Formula, Symmetry, Theory, Remark, Mean electron effective mass [m_e]
cadmium zinc oxide (Cd2ZnO3), Cc, r²SCAN+D4, doubtful: the gap is so narrow that the bands may be inverted, 0.06